Simulation summary

crystal  space group  case  method  remark  result
GeSi3C3Sn  P3m1, #156  -  r²SCAN+rVV10  -  D(E) averaged from about 0.4 eV below to about 0.4 eV above E_F 0.129 states/eV per atom
HfZr2TiSi4  Pm, #6  -  DFT (PBE)  doubtful: the average over energy may be far from the value at the Fermi level itself, and can even change the other way  D(E) averaged from about 0.4 eV below to about 0.4 eV above E_F 0.351 states/eV per atom
MgAg2  Fd-3m, #227  -  DFT (PBEsol)  doubtful: the k-mesh, or the interpolation on it, may be too coarse  D(E) averaged from about 0.4 eV below to about 0.4 eV above E_F 0.406 states/eV per atom
TiV2NbO8  Pm  +1.5% uniaxial strain along [001]  DFT (PBEsol)  -  D(E) averaged from about 0.4 eV below to about 0.4 eV above E_F 0.319 states/eV per atom; spin polarisation near the Fermi level 46.01 %; largest atomic spin magnetic moment 0.927 μ_B; elastic strain energy 0.394 meV per atom; uniaxial stress σ (positive in tension) 0.601 GPa
Ti3Nb3Al2C4  P3m1  +1% uniaxial strain along [11-20]  DFT (PBEsol)  -  D(E) averaged from about 0.4 eV below to about 0.4 eV above E_F 0.325 states/eV per atom; elastic strain energy 1.096 meV per atom; uniaxial stress σ (positive in tension) 3.009 GPa
FeCoB  Amm2, #38  +3% [100] uniaxial strain  WC  -  D(E) averaged from about 0.4 eV below to about 0.4 eV above E_F 0.892 states/eV per atom; spin polarisation near the Fermi level -33.59 %; largest atomic spin magnetic moment 2.230 μ_B
Ba2Sb  Pnma, #62  -  revPBE+D3(BJ)  -  D(E) averaged from about 0.4 eV below to about 0.4 eV above E_F 0.924 states/eV per atom
RuPdNi2Si8  P4/mmm, #123  -  BLYP  -  D(E) averaged from about 0.4 eV below to about 0.4 eV above E_F 0.263 states/eV per atom
Ti2NbVO8  Pmmm, #47  -  AM05  -  D(E) averaged from about 0.4 eV below to about 0.4 eV above E_F 0.423 states/eV per atom; spin polarisation near the Fermi level 59.82 %; largest atomic spin magnetic moment 1.221 μ_B
Ta2Pt2SSe7  Pm, #6  -  optB88-vdW  -  D(E) averaged from about 0.4 eV below to about 0.4 eV above E_F 0.359 states/eV per atom
Ru5Ni3Ge4  Pmm2, #25  using the Co5Ni3Ge4 cell parameters  vdW-DF  -  D(E) averaged from about 0.4 eV below to about 0.4 eV above E_F 0.782 states/eV per atom
Ru3Co6Cu5  P3m1  -0.5% uniaxial strain along [0001]  DFT (PBEsol)  -  D(E) averaged from about 0.4 eV below to about 0.4 eV above E_F 0.990 states/eV per atom; spin polarisation near the Fermi level -21.01 %; largest atomic spin magnetic moment 1.595 μ_B; elastic strain energy 0.364 meV per atom; uniaxial stress σ (positive in tension) -1.440 GPa
CSi5  P-6m2, #187  -  DFT (r2SCAN)  -  D(E) averaged from about 0.4 eV below to about 0.4 eV above E_F 0.104 states/eV per atom
ZrMo5N6  C2/m, #12  biaxially strained by +1.6% in the (001) plane  DFT-LDA  -  D(E) averaged from about 0.4 eV below to about 0.4 eV above E_F 0.406 states/eV per atom
Li2IrS3  C2/m, #12  -  DFT (PBE)  doubtful: it relaxed to a cell whose proportions differ from the given one's by over 8%  D(E) averaged from about 0.4 eV below to about 0.4 eV above E_F 0.637 states/eV per atom
Mo3W5N8  C2/m, #12  -1.2% [001] uniaxial strain  TPSS  -  D(E) averaged from about 0.4 eV below to about 0.4 eV above E_F 0.413 states/eV per atom; elastic strain energy 3.334 meV per atom; uniaxial stress σ (positive in tension) -8.330 GPa
NbZrSi2O8  I-4m2, #119  +3.6% [001] uniaxial strain  SCAN  -  D(E) averaged from about 0.4 eV below to about 0.4 eV above E_F 0.235 states/eV per atom
VNbO4  P-421m, #113  ferromagnetic (100) sheets with alternating magnetization  DFT (PBE)  doubtful  D(E) averaged from about 0.4 eV below to about 0.4 eV above E_F 0.523 states/eV per atom
Te2SeO9  P-3m1, #164  external pressure of 16 GPa  SCAN  doubtful  D(E) averaged from about 0.4 eV below to about 0.4 eV above E_F 0.200 states/eV per atom
Fe6Co5Ni  Pmmm  -  DFT-LDA  -  D(E) averaged from about 0.4 eV below to about 0.4 eV above E_F 1.048 states/eV per atom; spin polarisation near the Fermi level -63.58 %; largest atomic spin magnetic moment 2.685 μ_B
Ti2Ni2GeSi  P21/m, #11  biaxially strained by +0.5% in the (010) plane  SCAN  doubtful: the average over energy may be far from the value at the Fermi level itself, and can even change the other way  D(E) averaged from about 0.4 eV below to about 0.4 eV above E_F 0.485 states/eV per atom
Tl6Sb5Bi  P-4m2, #115  -3% [100] uniaxial strain  DFT (PBE)  -  D(E) averaged from about 0.4 eV below to about 0.4 eV above E_F 0.226 states/eV per atom; elastic strain energy 3.137 meV per atom; uniaxial stress σ (positive in tension) -0.853 GPa
Ti4S2Se3Te3  P3m1  -  DFT-LDA  -  D(E) averaged from about 0.4 eV below to about 0.4 eV above E_F 0.650 states/eV per atom
TaMo3Se8  P-6m2, #187  biaxially strained by -1.6% in the (0001) plane  DFT (r2SCAN)  doubtful  D(E) averaged from about 0.4 eV below to about 0.4 eV above E_F 0.199 states/eV per atom